First-principles data

BaPbSn2O6 (P4/mmm) / DFT-r2SCAN / mean electron mass 0.25 electron masses
Ag9Pd5 (P3m1), on the lattice of Ag9In5 / DFT-PBEsol (remark: doubtful) / density of states within about 0.4 eV of the Fermi level 0.685 states/eV per atom
RuTa3O8 (No. 148) / DFT-PBEsol / density 10.30 g/cm³ / mean distance to the nearest neighbour 2.022 Å / lattice constant a 7.108 Å / lattice constant c 8.531 Å / mean distance from the Ta site to its 6 nearest neighbours 2.030 Å
ordered Si0.5Sn0.5 (No. 156) / PET-MAD-S 1.6 (machine-learned potential) / bulk modulus 58 GPa